First-principles data

With DFT-r2SCAN, we obtain for URuB₄ (space group Cmmm, no. 65) a formation energy of -0.58 eV/atom.

Calculations on CaLu₂Ag₂S₅ (space group R3m, no. 160) with DFT-r2SCAN yield a formation energy of -1.68 eV/atom.

Calculations on MnTaN₂ (space group Cmcm, no. 63) with DFT-r2SCAN yield a formation energy of -0.91 eV/atom.

With DFT-r2SCAN, we obtain for TaWC₂ (space group R3̄m, no. 166) a formation energy of -0.20 eV/atom.

With DFT-r2SCAN, we obtain for MgNi3Co2O8 (space group R-3m) a formation energy of -1.46 eV/atom.

With DFT-r2SCAN, we obtain for CsAuO (space group Cmcm, no. 63) a formation energy of -0.91 eV/atom.

Calculations on molybdenum diphosphide (MoP₂) (space group C2/m, no. 12) with DFT-PBE yield a formation energy of -0.52 eV/atom.

Calculations on YPd₂Ga₂ (space group I4/mmm, no. 139) with DFT-r2SCAN yield a formation energy of -0.82 eV/atom.

Calculations on Li5ZnSnSb (space group P-6m2) with r²SCAN+rVV10 yield a formation energy of -0.53 eV/atom.

With DFT-PBE, we obtain for ScTiFe₂Si₂ (space group Pmn2₁, no. 31) a formation energy of -0.69 eV/atom.

With DFT-r2SCAN, we obtain for SrCa₂Zr₂O₇ (space group Cmc2₁, no. 36) a formation energy of -3.51 eV/atom.

With DFT-r2SCAN, we obtain for SrAcCo₂O₆ (space group I4̄m2, no. 119) a formation energy of -2.27 eV/atom.

With DFT-PBE, we obtain for ScRh₄Al₄Si₄ (space group I4/mmm, no. 139) a formation energy of -0.66 eV/atom.

Calculations on Sr₂CrVO₆ (space group P6₃mc, no. 186) with r²SCAN+U yield a formation energy of -2.82 eV/atom.

Calculations on MnFe6Ge6 (space group P6/mmm) with DFT-PBE yield a formation energy of -0.10 eV/atom.

With DFT-r2SCAN, we obtain for Fe₆NiRh (space group P4/mmm, no. 123) a formation energy of -0.10 eV/atom.